DFT results

[a hydrogen-like model (on r2SCAN's band mass)] Ag2CuPSe4 (I-4, tetragonal), Ga interstitial (remark: a hydrogen-like estimate): EC − ED = 0.01 eV
[r2SCAN, against HSE06's band edges] Ca5Zr3F22 (P21212), interstitial Mg: EC − ED = 0.21 eV, min(ET − EV, EC − ET) for the deepest defect level = 1.02 eV
[r2SCAN, against HSE06's band edges] CdZnSi2P4 (I-4), interstitial Br: EC − ED = 0.65 eV, defect acceptor level above the valence band edge = 1.70 eV, min(ET − EV, EC − ET) for the deepest defect level = 0.65 eV
[r2SCAN, against HSE06's band edges] Zn2AlO2N (Cmc2_1, orthorhombic), Al-site Ag: EC − ED = 2.00 eV, defect acceptor level above the valence band edge = 1.98 eV, min(ET − EV, EC − ET) for the deepest defect level = 1.33 eV
[r2SCAN, against HSE06's band edges] Y2Ti3O9 (Pnma, orthorhombic), Y-site Pd: EC − ED = 2.29 eV, defect acceptor level above the valence band edge = 1.66 eV, min(ET − EV, EC − ET) for the deepest defect level = 1.66 eV
[r2SCAN, against HSE06's band edges] Lu2Zr2O7 (C2/m, monoclinic), Au interstitial: EC − ED = 2.47 eV, defect acceptor level above the valence band edge = 3.35 eV, min(ET − EV, EC − ET) for the deepest defect level = 2.47 eV
[r2SCAN+rVV10, against HSE06's band edges] Ba3ScBi3 (Cmce, orthorhombic), Sc-site vanadium: EC − ED = 1.02 eV, defect acceptor level above the valence band edge = 0.76 eV, min(ET − EV, EC − ET) for the deepest defect level = 0.48 eV
[a hydrogen-like model (on r2SCAN's band mass)] Ag3Sn2Ge3P6 (I-43m, cubic), Cl interstitial (remark: a hydrogen-like estimate): EC − ED = 0.01 eV, min(ET − EV, EC − ET) for the deepest defect level = 0.01 eV
[r2SCAN, against HSE06's band edges] niningerite (MgS), S-site Se: EC − ED = 3.55 eV, min(ET − EV, EC − ET) for the deepest defect level = 0.26 eV
[r2SCAN, against HSE06's band edges] SiO2 (Ibam, orthorhombic), Si-site Mg: EC − ED = 6.77 eV, defect acceptor level above the valence band edge = 2.01 eV, min(ET − EV, EC − ET) for the deepest defect level = 3.28 eV
[r2SCAN, against HSE06's band edges] InGa7O12 (P-1, triclinic), O-site N: EC − ED = 2.46 eV, depth of the deepest energy level introduced by nitrogen = 1.48 eV, defect acceptor level above the valence band edge = 3.07 eV
[r2SCAN, against HSE06's band edges] ErVO4 (I41/a), interstitial Br (remark: 4f levels left out): EC − ED = 1.46 eV, defect acceptor level above the valence band edge = 2.97 eV, min(ET − EV, EC − ET) for the deepest defect level = 1.46 eV